[DFT-HSE06] Nb5VCoAu (Pmm2) (remark: doubtful: it includes the strain energy of another functional's geometry): formation energy per atom = 0.05 eV per atom
[DFT (LDA)] Pb₂HfNbO₆ (lead hafnium niobium oxide) (I4mm, tetragonal) (remark: doubtful: it includes the strain energy of another functional's geometry): formation energy per atom = -2.58 eV per atom
[DFT (LDA)] Ca₂Pd₄AgSb₃ (calcium palladium silver antimonide) (P4̄m2, tetragonal) (remark: doubtful: it includes the strain energy of another functional's geometry): formation energy per atom = -0.66 eV per atom
[rSCAN] dipotassium manganese tetrafluoride (I4/mmm, tetragonal) (remark: doubtful: it includes the strain energy of another functional's geometry): formation energy per atom = -3.00 eV per atom
[rev-vdW-DF2] ZrNbSe₂Te₂ (P3̄m1, trigonal): formation energy per atom = -0.81 eV per atom
[DFT-PBEsol] Ba₂CoCuN₂ (barium cobalt copper nitride) (Pmmm, orthorhombic): formation energy per atom = -0.42 eV per atom
[rVV10] P₂TeO₈ (C2/m, monoclinic) (remark: doubtful: it relaxed to a cell whose proportions differ from the given one's by over 8%): formation energy per atom = -1.45 eV per atom
[DFT-HSE06] Fe2Co2Ga (R-3m) (remark: doubtful: it includes the strain energy of another functional's geometry): formation energy per atom = -0.23 eV per atom
[DFT-HSE06] Pt₇Cu intermetallic (Fm3̄m, cubic) (remark: doubtful: it includes the strain energy of another functional's geometry): formation energy per atom = -0.13 eV per atom
[MS-PBEl] double perovskite Ba₂ZnMoO₆: formation energy per atom = -2.29 eV per atom
[MACE-MPA-0 (machine-learned potential)] Ag4Zn5Al (P4/mmm): formation energy per atom = -0.03 eV per atom
[DFT-HSE06] TiTaFeCo (F-43m) (remark: doubtful: it includes the strain energy of another functional's geometry): formation energy per atom = -0.22 eV per atom
[DFT-PBEsol] Y₃RhZn₂ intermetallic (P4/mmm, tetragonal): formation energy per atom = -0.51 eV per atom
[PBEsol+D3(BJ)] Hg₂Zn₃SSe₄ (R3m, rhombohedral): formation energy per atom = -0.41 eV per atom
[DFT-r2SCAN] FeCoPt₆ intermetallic (I4/mmm, tetragonal): formation energy per atom = -0.20 eV per atom
[DFT-r2SCAN] TaNiTe₅ (tantalum nickel telluride) (Cmcm, orthorhombic) (remark: doubtful: it includes the strain energy of another functional's geometry): formation energy per atom = -0.32 eV per atom
[PET-MAD-S 1.6 (machine-learned potential)] MgZrHg intermetallic (P4/nmm, tetragonal) (remark: doubtful: it relaxed to a cell whose proportions differ from the given one's by over 8%): formation energy per atom = -0.17 eV per atom
[MS2] CaTiPb2O6 (F-43m) (remark: doubtful: it includes the strain energy of another functional's geometry): formation energy per atom = -1.95 eV per atom
[DFT-PBEsol] uranium monoantimonide (P6₃/mmc, hexagonal), NiAs-type before relaxation: formation energy per atom = 0.10 eV per atom [experimental value: USb (Fm-3m): formation enthalpy -138.5 kJ/mol (298.15 K, direct reaction calorimetry)]
[TM] TiReTe₄ (titanium rhenium telluride) (Pmmn, orthorhombic) (remark: doubtful: it includes the strain energy of another functional's geometry): formation energy per atom = -0.35 eV per atom
[MACE-MPA-0 (machine-learned potential)] Bi₂Si₂O₇ (C2/m, monoclinic): formation energy per atom = -2.28 eV per atom
[DFT-r2SCAN] LiCa₅Zn₅Sn intermetallic (Imm2, orthorhombic): formation energy per atom = -0.28 eV per atom
[DFT-PBEsol] monoclinic NiCo₂Se₄: formation energy per atom = -0.34 eV per atom
[DFT (LDA)] YZnPS (R-3m) (remark: doubtful: it includes the strain energy of another functional's geometry): formation energy per atom = -1.24 eV per atom